| formula | space group | case | functional | remark | result |
|---|---|---|---|---|---|
| monoclinic Li2MgSnSe2S2 | Pc | - | r²SCAN | - | volume 24.0 Å3/atom |
| (010) orthorhombic La2NiGaSi2 surface | Imm2 | film 8.4 angstroms in thickness | PBEsol | - | surface energy γ 1.41 J m-2 |
| orthorhombic ordered MgSn0.5Ge0.5N2 | Pmn21 | In on the Sn site (In_Sn), substituted fraction x = 1/4 | WC | doubtful: it includes the strain energy of another functional's geometry | energy of substitution 1.53 eV |
| (010) orthorhombic KHg2AlS4 surface | I222 | film 11.2 angstroms in thickness | r2SCAN+D3(BJ)-ATM | - | surface energy γ 0.28 J m-2 |
| (11-20) hexagonal FrZnAs surface | P-6m2 | film 6.4 angstroms in thickness | HSE06 | - | IP 3.70 eV |
| MgZrAl | - | (10-10)-oriented film, film thickness ~14 Å, plane indexed on the ordered lattice | HISS | doubtful: the average over energy may be far from the value at the Fermi level itself, and can even change the other way | mean density of states in a window of roughly ±0.2 eV centred on EF 0.636 states/eV per atom |
| monoclinic ordered BiSbSe0.5Te2.5 | C2/m | Mn on the Bi site (Mn_Bi), substituted fraction x = 1/6 | rVV10 | - | energy of substitution 0.79 eV |
| (100) tetragonal SrPdAgAs2 surface | P4/nmm | film 4.4 angstroms in thickness | HSE06 | - | calculated energy band gap 0.00 eV |
| CaCu4P2 | P42/mnm | (001) surface, 7.5 Å film | SOGGA | doubtful: it includes the strain energy of another functional's geometry | surface energy γ 1.30 J m-2 |
| (101) tetragonal Hf3Si2 surface | P4/mbm | film 9.6 angstroms in thickness | rev-vdW-DF2 | doubtful: it includes the strain energy of another functional's geometry | surface energy γ 2.64 J m-2 |
| monoclinic ordered PdGe0.5Si0.5 | P21 | - | HSE03 | - | mean density of states in a window of roughly ±0.2 eV centred on EF 0.243 states/eV per atom |
| monoclinic RbAgHgSe2 | C2/m | Ni on the Ag site (Ni_Ag), substituted fraction x = 1/6 | r2SCAN+rVV10 | - | energy of substitution 0.52 eV |